Computed values

We ran HSE06 on r²SCAN geometries on an In atom (bonded to 5 O; 2.98 Å from the defect) at an O vacancy with one H 3.6 Å away (charge -1; as H on metal; the missing O was bonded to 3 In and 1 Ga; the metals nearest to the vacant site are Ga at 1.3 Å, In at 1.7 Å, In at 2.6 Å, In at 2.6 Å and In at 3.7 Å) in indium gallium oxide (amorphous, 3 In per 1 Ga) (remark: such values missed their lab check, which had only other elements; a learned potential made the glass; metals trap two of the electrons, and in HSE06 such forms are almost never as stable as charge +1) and found that its ¹¹⁵In NQCC (C_Q) is 392 MHz.
When an In atom (bonded to 5 O at 2.00 to 2.21 Å) in amorphous In-Zn oxide (In:Zn = 5:1) (defect-free, quenched sample 6) is calculated with r²SCAN with semicore states (remark: such values missed their lab check, which had only other elements; a learned potential made the glass), the ¹¹⁵In NQCC (C_Q) is 367 MHz.